Simulation summary

Crystal; Case; Method; MBO of the extra H–B bond between the two reactants; sum of Hirshfeld atomic charges Σq over the fragment from reactant 1 [e]
reactant complex of the gas-phase ligand exchange TiHCpCl2 + BH3 → TiH2CpCl + BH2Cl; S = 0; ωB97X-D3(BJ); 0.63; 0.15